Compound  Symmetry  System  Method  Remark  Result
Lu2Pd2Sn  P4/mbm  (100) surface  r²SCAN  -  work function 3.37 eV
CaAl2Si2-type BaMg2As2  -  -  r²SCAN  -  magnetic moment 0.00 μB/atom
Ti8Sb  R-3  -  r²SCAN  -  formation energy -0.16 eV/atom
ordered Ga0.75Al0.25P  I-42m  interstitial Cu atom (Cu(i))  a hydrogen-like model (on r2SCAN's band mass)  a hydrogen-like estimate  defect's donor level, below the conduction-band bottom 0.04 eV; defect's deepest level, from the nearer band edge 0.04 eV
TiNb4C4  C2/m  -  r²SCAN  -  formation energy -0.77 eV/atom
Sc5Sb2Te  Pnma  -  r2SCAN+rVV10  -  density 5.42 g/cm³; energy above competing phases 10 meV/atom; cohesive energy 4.66 eV/atom; states at Fermi level 0.69 per eV per atom
HfTaC2  R-3m  isolated Mg solute atom  r²SCAN  -  heat of solution of Mg on Hf's site 0.39 eV; heat of solution of Mg on Hf's site at saturation 0.39 eV; change of volume by one atom of Mg on Hf's site -1.3 Å³
Cu2MgSnTe4  I-42m  -  derived from HSE06, and from the study of doping limits (r2SCAN, against HSE06's band edges)  -  span between the two doping limits 0.45 eV
V2Cr3Si3  Ibam  -  r²SCAN  -  volume 12.7 Å³/atom
ZrNbGa  I4/mmm  -  r2SCAN+rVV10  -  formation energy -0.52 eV/atom
Pb6SiO8  F-43m  -  r²SCAN  -  magnetic moment 0.00 μB/atom
KZn4P3  R-3m  -  DD-r2SCANH with spin-orbit coupling  -  excess of the least direct gap over the band gap by DD-r2SCANH 0.26 eV